First-principles data

## ZnSiPAs [#24], germanium atom occupying an arsenic lattice site, 1 in 8
LDA results
remark: doubtful
net spin magnetic moment per cell: 0.159 μB
maximum local spin moment: 0.065 μB

## Ba2Ag2SeTeF2 [#99], neutral silver on the selenium site, 32-atom cell
PBEsol results
remark: doubtful
net spin magnetic moment per cell: 1 μB

## CaInCl3 [#63], neutral hydrogen interstitial, 30-atom cell
r²SCAN results
net spin magnetic moment per cell: 1 μB
maximum local spin moment: 0.174 μB

## In2Ga4PAs5 [#156], lead atom occupying an indium lattice site (next to 1 As and 3 P), 12.5% Pb
BEEF-vdW results
remark: doubtful: the moment doesn't fit the electron count, so bands are partly filled on this k-mesh
net spin magnetic moment per cell: 0.539 μB
maximum local spin moment: 0.058 μB